Computed values

Compound  Symmetry  System  Functional  Result  lab value
MgGa2SSe3  P1  -  optB88-vdW  computed Eg 2.0 eV  -
Ti3Ir  P4/mmm  -  LDA  isotropic aggregate VS 2.766 km s⁻¹; ΘD (elastic) 376.9 K  Ti3Ir (A15, Pm-3n): Debye temperature = 238 K
Pb2MgSe3  Immm  +3% isotropic strain within the (001) plane  PBEsol  hole effective mass (harmonic mean over directions) 0.193 mₑ; strain energy 13.79 meV atom⁻¹; direction-averaged in-plane stress σip (positive for tension) 2.827 GPa  -
L12 FePd3  -  moments aligned ferromagnetically  vdW-DF-cx  total magnetic moment per atom 1.1 μB per atom  FePd3 (Cu3Au type, Pm-3m): saturation moment per atom = 1 μB (approximate value)